DFT results

At the r²SCAN level, the (100) surface of ZrFeNiSi2 (space group I-4m2) (7.4 Å film) shows a D(E) averaged from about 0.2 eV below to about 0.2 eV above E_F of 0.836 states/eV per atom.
According to SCAN+rVV10, the (11-20) surface of Be2Hf (space group P6/mmm) (3.8 Å film) has a D(E) averaged from about 0.2 eV below to about 0.2 eV above E_F of 1.066 states/eV per atom.
According to DFT-LDA, Mg4Ir2GeSi (space group P-6m2) has a D(E) averaged from about 0.2 eV below to about 0.2 eV above E_F of 0.269 states/eV per atom.
According to vdW-DF2, the (10-10) surface plane of Mo-Co compound MoCo5 (space group No. 189) (slab thickness = 7.5 Å) has a D(E) averaged from about 0.2 eV below to about 0.2 eV above E_F of 1.455 states/eV per atom, a spin polarization around the Fermi energy of -46.73 % and a maximum atom-resolved spin moment of 1.367 μB.
According to r²SCAN, the Pt-Ni compound PtNi2 (space group No. 63) has a D(E) averaged from about 0.2 eV below to about 0.2 eV above E_F of 1.112 states/eV per atom, a spin polarization around the Fermi energy of -76.15 % and a maximum atom-resolved spin moment of 0.892 μB.
According to PBEsol+SOC, the (001) surface of USb (space group Fm-3m) (15.2 Å film) has a D(E) averaged from about 0.2 eV below to about 0.2 eV above E_F of 3.190 states/eV per atom, a maximum atom-resolved spin moment of 2.069 μB and a maximum absolute local orbital moment of 3.178 μB.
According to GGA-PBEsol, the (10-11) surface plane of Fe-Ga-Al compound Fe3GaAl (space group No. 166) (slab thickness = 12.5 Å) has a D(E) averaged from about 0.2 eV below to about 0.2 eV above E_F of 0.751 states/eV per atom, a spin polarization around the Fermi energy of -32.86 % and a maximum atom-resolved spin moment of 2.185 μB.
At the GGA-PBEsol level, iridium silver germanide (IrAgGe2) (space group No. 31) shows a D(E) averaged from about 0.2 eV below to about 0.2 eV above E_F of 0.334 states/eV per atom.
At the r²SCAN level, the (10-11) surface plane of lanthanum carbide (LaC8) (space group No. 191) (slab thickness = 9.5 Å) shows a D(E) averaged from about 0.2 eV below to about 0.2 eV above E_F of 0.238 states/eV per atom.
According to HISS, lanthanum zirconium nickel germanide (LaZrNi2Ge2) (space group No. 164) has a D(E) averaged from about 0.2 eV below to about 0.2 eV above E_F of 0.315 states/eV per atom.
According to r²SCAN, the W-Ir-Al compound WIr2Al (space group No. 123) has a D(E) averaged from about 0.2 eV below to about 0.2 eV above E_F of 0.207 states/eV per atom and a Fermi-surface average of v_F of 9.220 10⁵ m/s.
At the GGA-PBEsol level, the (100) surface plane of Ti-Ni-Cu compound TiNi4Cu3 (space group No. 139) (slab thickness = 5.5 Å) shows a D(E) averaged from about 0.2 eV below to about 0.2 eV above E_F of 0.744 states/eV per atom.
At the HSE level, the (110) surface plane of Hf-Ta-Ru compound Hf2TaRu (space group No. 123) (slab thickness = 4.5 Å) shows a D(E) averaged from about 0.2 eV below to about 0.2 eV above E_F of 0.673 states/eV per atom.
At the AM05 level, the (101) surface plane of Ni-Au compound NiAu4 (space group No. 87) (slab thickness = 10.0 Å) shows a D(E) averaged from about 0.2 eV below to about 0.2 eV above E_F of 0.627 states/eV per atom.
At the r²SCAN level, the (10-10) surface plane of Sc-Pd-Ga compound Sc2PdGa3 (space group No. 194) (slab thickness = 9.1 Å) shows a D(E) averaged from about 0.2 eV below to about 0.2 eV above E_F of 0.661 states/eV per atom.
At the HSE level, the (10-10) surface plane of Y-Cu-Pb compound YCuPb (space group No. 186) (slab thickness = 11.8 Å) shows a D(E) averaged from about 0.2 eV below to about 0.2 eV above E_F of 0.348 states/eV per atom.
According to GGA-PBEsol, the (100) surface plane of tin zinc antimonide (SnZn2Sb2) (space group No. 108) (slab thickness = 12.5 Å) has a D(E) averaged from about 0.2 eV below to about 0.2 eV above E_F of 0.327 states/eV per atom.
At the r²SCAN+rVV10 level, quaternary Heusler CoFeSnTi(110) (slab thickness = 4.2 Å) (remark: doubtful) shows a D(E) averaged from about 0.2 eV below to about 0.2 eV above E_F of 0.824 states/eV per atom, a spin polarization around the Fermi energy of -32.28 % and a maximum atom-resolved spin moment of 2.709 μB.
According to r²SCAN, a (001) film of Ti-In compound Ti3In (film thickness ca. 10 Å, Miller–Bravais indices {10-10} in the hexagonal parent, Ga substitution at the outermost In positions) has a D(E) averaged from about 0.2 eV below to about 0.2 eV above E_F of 1.033 states/eV per atom.
At the mBEEF level, gold silicide (Au4Si) (space group No. 20) shows a D(E) averaged from about 0.2 eV below to about 0.2 eV above E_F of 0.107 states/eV per atom.
At the HSE level, the (100) surface of Ba3AuAg3 (space group C2/m) (11.2 Å film) shows a D(E) averaged from about 0.2 eV below to about 0.2 eV above E_F of 0.510 states/eV per atom.
According to HSE, In3PSb2 (space group No. 164) (remark: doubtful) has a D(E) averaged from about 0.2 eV below to about 0.2 eV above E_F of 0.378 states/eV per atom.
At the BEEF-vdW level, the (101) surface of Ni2AuIn2 (space group P4/mbm) (12.0 Å film) shows a D(E) averaged from about 0.2 eV below to about 0.2 eV above E_F of 0.590 states/eV per atom.
According to GGA-PBEsol, the (110) surface plane of magnesium rhodium germanide (Mg4Rh5Ge) (space group No. 123) (slab thickness = 6.5 Å) has a D(E) averaged from about 0.2 eV below to about 0.2 eV above E_F of 0.887 states/eV per atom.